First-principles data

- Ge (Fd-3m) doped with 0.781 at.% substitutional Te (3.4×10²⁰ cm⁻³), neutral dopants in a periodic supercell, undoped r2SCAN lattice parameters: r2SCAN mean stress-free linear lattice strain 0.285 %, dopant lattice expansion coefficient β = (Δa/a)/N 8.35 Å3